Computed values

clean RuAl(110), surface Ru atom (bonded to 6 Al and 4 Ru, and to Mo of the adsorbate; 0.3 Å below the adsorbate-free surface's top heavy atom) beside intact adsorbed MoF6, coverage 1.00 per nm² by PBEsol ΔSCF on r2SCAN+rVV10 geometries (remark: its lab check passed, but had no case like this; partly dissociated, with a bond stretched by over 18%; at best metastable, as a reacted form is lower) => core-level Ru 3d5/2 binding-energy shift (relative to the substrate's own line) 0.51 eV